DFT results

Within r2SCAN+U, Zn3Co2Al4O12 (C2/m, no. 12) is found to have an O 2p orbital occupancy per atom of 5.2 and a VBM-referenced center of mass of the occupied O 2p partial DOS of -3.00 eV.